Calculated properties

Crystal & Space group & System & Functional & Remark & Result \\
\hline
delta-WN & P-6m2 & +2% biaxial strain in the (0001) plane & DFT-PBEsol & - & mean Fermi velocity 7.121 10⁵ m/s; energy relative to the unstrained cell 15.78 meV/atom; mean in-plane stress, positive in tension 12.40 GPa \\
Al₂Sn & P3̄m1 & at the lattice parameters of GaAl₂ & DFT-PBE & doubtful & mean Fermi velocity 13.36 10⁵ m/s \\
hafnium nitride & P6₃/mmc & - & WC & doubtful & mean Fermi velocity 5.123 10⁵ m/s \\
GaBNSb & Pmm2 & at 6 GPa & revPBE & doubtful & mean Fermi velocity 7.950 10⁵ m/s \\
TiHfN₂ & P6̄m2 & -3% (112̄0) biaxial strain & rSCAN & doubtful & mean Fermi velocity 4.462 10⁵ m/s \\
barium monogermanide & Cmcm & at the lattice parameters of BaPb & DFT (LDA) & doubtful & mean Fermi velocity 4.723 10⁵ m/s \\
L10 CuNi & - & -0.8% (001) biaxial strain & DFT-PBEsol & - & mean Fermi velocity 3.017 10⁵ m/s; energy relative to the unstrained cell 0.853 meV/atom; mean in-plane stress, positive in tension -1.575 GPa \\
silicon & P6₃/mmc & - & DFT-r2SCAN & doubtful & mean Fermi velocity 15.14 10⁵ m/s \\
Heusler Co2FeIn & Fm-3m & - & WC & - & mean Fermi velocity 5.792 10⁵ m/s; largest spin moment on one atom 2.805 μB \\
cubic rhenium trioxide & - & +0.5% (110) biaxial strain & PW91 & - & mean Fermi velocity 8.516 10⁵ m/s \\
PbSiCSn & Pmm2 & at the lattice parameters of GeSiCSn & DFT (LDA) & doubtful & mean Fermi velocity 8.478 10⁵ m/s \\
Ni₃Ti & Pm3̄m & at the lattice parameters of FeNi₃ & DFT-PBE & - & mean Fermi velocity 2.705 10⁵ m/s; largest spin moment on one atom 0.000 μB \\
Al₂AsSb & P4/mmm & - & TPSS & doubtful & mean Fermi velocity 6.156 10⁵ m/s \\
SiSn & Pm3̄m & - & TPSS & - & mean Fermi velocity 13.70 10⁵ m/s \\
α-magnesium & - & external pressure of 8 GPa & RPBE+D3 & doubtful & mean Fermi velocity 8.823 10⁵ m/s \\
CuAgPdSb & P3m1 & - & DFT (LDA) & doubtful & mean Fermi velocity 7.221 10⁵ m/s \\